Simulation summary

Formula & Space group & Case & Theory & Remark & Result \\
\hline
wolframite-type ZnWO₄(010)/scheelite ZrGeO₄(001) & - & - & r²SCAN+rVV10 & - & work of separation W_sep 1.77 J/m2; minimum atom–atom distance between film and substrate 2.10 angstrom; interfacial dipole energy -0.417 eV \\
cubic LuMg(110)/cubic RuSi(110) & - & - & r²SCAN+rVV10 & this method failed a lab check: work of separation & work of separation W_sep 3.45 J/m2 \\
Ni4GaGe & Pmc21 & (001) surface, no spin & r²SCAN+rVV10 & - & E_surf 2.1 J/m2 \\
fcc Cu(110)/orthorhombic Si₂CN₄(100) & - & - & r²SCAN+rVV10 & - & minimum atom–atom distance between film and substrate 2.12 angstrom; interfacial dipole energy -0.416 eV \\
monoclinic Ba₃As₁₄(011)/hexagonal WSe₂(0001) & - & - & r²SCAN+rVV10 & - & work of separation W_sep 0.0220 J/m2; minimum atom–atom distance between film and substrate 3.16 angstrom; interfacial dipole energy -0.402 eV \\
hexagonal MoP(101̄0)/orthorhombic Cu₂ZnSiS₄(110) & - & - & r²SCAN+rVV10 & - & minimum atom–atom distance between film and substrate 2.24 angstrom; interfacial dipole energy 0.664 eV \\
Nb2 Ta1 Te8 V1 & #12 & - & r²SCAN+rVV10 & - & maximum local magnetic moment 2.02 μ_B; μ_0M_s 0.00 T; abs((N_↑ − N_↓)/(N_↑ + N_↓)) at E_F 0.00 %; energetic preference for ferromagnetism over the lowest-lying alternative ordering -7 meV per magnetic atom \\
Pd9 Sc2 Ta1 & #123 & - & r2SCAN & - & ΔH_f -0.8 eV atom⁻¹ \\